{"compound": "ordered AgInTe1.5Se0.5", "space_group": "C2, #5", "method": "HSE06", "ΔH_mix relative to AgInTe2 (I-42d) and AgInSe2 (I-42d) [meV per atom]": 6.727}